Crystal & Space group & Case & Method & On-site force constant of Zn (in any direction) [eV/Å²] \\
\hline
3C-SiC & F-43m & interstitial Zn, charge +2 & DFT-PBEsol & 20.3 \\